First-principles data

Crystal	System	Method	Remark	Nickel 2p3/2 core-electron binding energy shift (ΔCEBE) from the same level in the substrate [eV]
clean NiSi(010) slab (Miller indices referred to the Pnma cell with b shortest)	surface Ni atom (bonded to 5 Si, and to Ta of the adsorbate; level with the adsorbate-free surface's top heavy atom) beside reacted Ta(NMe2)5 (split into C8H24N4Ta (on Ni and Si) and C2H6N (on Ni and Si)), surface coverage 0.44 nm⁻²	PBEsol ΔSCF on r2SCAN+rVV10 geometries	its lab check passed, but had no case like this; the thin slab distorts; the surface is metastable, as it has a lower form; other products may be lower	-0.37